{"formula": "gadolinium iron boride GdFe3B2", "sg": "P6/mmm, #191", "xc": "r2SCAN", "volume [Å³/atom]": 12}
{"formula": "lanthanum palladium silicide LaPd6Si3", "sg": "Pnma, #62", "xc": "r2SCAN", "volume [Å³/atom]": 16}
{"formula": "Sr2TeO5", "sg": "Pnnm, #58", "xc": "r2SCAN", "volume [Å³/atom]": 17}
{"formula": "barium yttrium titanium oxide BaY2TiO6", "sg": "C2/m, #12", "xc": "r2SCAN", "volume [Å³/atom]": 16}